{"formula": "CdAl₂O₄", "sg": "P2₁/m, no. 11", "case": "biaxially strained by +1% in the (001) plane", "xc": "DFT (r2SCAN)", "cell length a [angstrom]": 5.617, "lattice parameter b [angstrom]": 3.751, "length of lattice vector c [angstrom]": 6.953, "D_calc [g/cm^3]": 5.271, "avg. NN distance rNN [angstrom]": 1.932, "shortest Cd–X distance (X in the first shell) [angstrom]": 2.205}
{"formula": "NaLaZr₂O₆", "sg": "R3, no. 146", "xc": "hybrid DFT (HSE06)", "cell length a [angstrom]": 5.736, "length of lattice vector c [angstrom]": 14.25, "D_calc [g/cm^3]": 5.404, "avg. NN distance rNN [angstrom]": 2.132, "minimum distance from Zr to any other atom [angstrom]": 2.047}
{"formula": "Pd₁₀Au₂In₃Bi", "sg": "Pmmm, no. 47", "xc": "DFT (r2SCAN)", "cell length a [angstrom]": 5.785, "lattice parameter b [angstrom]": 5.837, "length of lattice vector c [angstrom]": 7.903, "D_calc [g/cm^3]": 12.52, "avg. NN distance rNN [angstrom]": 2.835}
{"formula": "Zr5Ge3", "sg": "P63/mcm", "xc": "DFT (r2SCAN)", "cell length a [angstrom]": 8.078, "length of lattice vector c [angstrom]": 5.619, "D_calc [g/cm^3]": 7.050, "avg. NN distance rNN [angstrom]": 2.769, "shortest Zr–X distance (X in the first shell) [angstrom]": 2.756, "longest center-to-vertex distance in the Zr coordination polyhedron [angstrom]": 3.562, "measured": "a = 7.99 Å, density 7.29 g/cm³ (Mn5Si3 type, x-ray density)"}
{"formula": "Ba₂V₂O₅", "sg": "P4/mmm, no. 123", "xc": "DFT (r2SCAN)", "cell length a [angstrom]": 3.887, "length of lattice vector c [angstrom]": 8.124, "D_calc [g/cm^3]": 6.177, "avg. NN distance rNN [angstrom]": 2.121}
{"formula": "Ca₃Ni₈In", "sg": "R3m, no. 160", "case": "pressure: 10 GPa", "xc": "DFT (r2SCAN)", "cell length a [angstrom]": 4.855, "length of lattice vector c [angstrom]": 23.91, "D_calc [g/cm^3]": 7.192, "avg. NN distance rNN [angstrom]": 2.545, "shortest Ni–X distance (X in the first shell) [angstrom]": 2.390, "longest center-to-vertex distance in the Ni coordination polyhedron [angstrom]": 2.464}
{"formula": "GaAl₃As₂P₂", "sg": "Pm, no. 6", "xc": "DFT (r2SCAN)", "cell length a [angstrom]": 5.561, "lattice parameter b [angstrom]": 3.940, "length of lattice vector c [angstrom]": 7.884, "D_calc [g/cm^3]": 3.484, "avg. NN distance rNN [angstrom]": 2.387, "lattice angle β of the conventional cell [deg]": 90.02}
{"formula": "VRh3", "sg": "Pm-3m", "xc": "DFT (r2SCAN)", "cell length a [angstrom]": 3.779, "D_calc [g/cm^3]": 11.07, "avg. NN distance rNN [angstrom]": 2.672, "shortest V–X distance (X in the first shell) [angstrom]": 2.672, "longest center-to-vertex distance in the V coordination polyhedron [angstrom]": 2.672, "measured": "a = 3.795 Å (L1_2)"}
{"formula": "Zr10Cu4InGa", "sg": "Cmmm", "xc": "DFT (r2SCAN)", "cell length a [angstrom]": 6.125, "lattice parameter b [angstrom]": 16.46, "length of lattice vector c [angstrom]": 6.122, "D_calc [g/cm^3]": 7.268, "avg. NN distance rNN [angstrom]": 2.879, "shortest Ga–X distance (X in the first shell) [angstrom]": 3.061}
{"formula": "ScHSSe", "sg": "Cmc2₁, no. 36", "case": "biaxially strained by +2% in the (010) plane", "xc": "r2SCAN+D3(BJ)", "cell length a [angstrom]": 3.890, "lattice parameter b [angstrom]": 17.50, "length of lattice vector c [angstrom]": 5.175, "D_calc [g/cm^3]": 2.960, "avg. NN distance rNN [angstrom]": 2.028, "shortest S–X distance (X in the first shell) [angstrom]": 2.586}
{"formula": "LaCuGe", "sg": "P-6m2", "case": "+0.75% biaxial strain in the (0001) plane", "xc": "DFT (r2SCAN)", "cell length a [angstrom]": 4.271, "length of lattice vector c [angstrom]": 4.232, "D_calc [g/cm^3]": 6.834, "avg. NN distance rNN [angstrom]": 2.727, "shortest La–X distance (X in the first shell) [angstrom]": 3.249, "longest center-to-vertex distance in the La coordination polyhedron [angstrom]": 3.249}
{"formula": "C4H6O2", "sg": "Fdd2", "case": "at 8 GPa", "xc": "HSE06+D3", "cell length a [angstrom]": 6.438, "lattice parameter b [angstrom]": 27.67, "length of lattice vector c [angstrom]": 3.784, "D_calc [g/cm^3]": 1.696, "avg. NN distance rNN [angstrom]": 1.079, "shortest H–X distance (X in the first shell) [angstrom]": 1.011}